Simulation summary

LiMo3S6 (P-3m1), at 3 GPa
functional: PBEsol
calculated band gap: 0.00 eV